1. W2Cr [I4/mmm], (001) surface, 13.7 Å film: SevenNet-0 (machine-learned potential) E_surf 5.05 J m⁻²
2. Ba4SiGe [R-3m], (11-20) surface, 5.5 Å film: DFT-PBEsol E_surf 0.43 J m⁻²
3. InGa3Al2N6 [P31m], (10-10) surface, 9.6 Å film: DFT-HSE06 E_surf 2.08 J m⁻²
4. Pd6Cu5Ge [Cmmm], (010) facet, 12.6 Å film: DFT-r2SCAN E_surf 1.61 J m⁻²
5. RhPt2Ni2Al5 [P4/mmm], (110) facet, 4.2 Å film: DFT-r2SCAN E_surf 1.64 J m⁻²
6. CaGa4 [C2/m], (010) facet, 12.1 Å film: PET-OMat-S (machine-learned potential) (remark: doubtful) E_surf 0.78 J m⁻²
7. Sc2NiGa [P4/mmm], (110) facet, 4.5 Å film: PET-OMat-S (machine-learned potential) E_surf 1.15 J m⁻²
8. CaIrSn [P-62m], (10-10) facet, 18.6 Å film: DFT-r2SCAN E_surf 1.16 J m⁻²